Computed values

With HSE06-D3//r2SCAN+rVV10, we obtain for Co$_{2}$(CO)$_{8}$ on hydroxylated α-cristobalite SiO$_{2}$(101) with 4.9 Q3 silanols per nm² (molecular adsorption, coverage 0.61 nm⁻²) (remark: the same calculation in r2SCAN+rVV10 missed its lab check) an E$_{ads}$ (negative for stable adsorption) of -0.70 eV.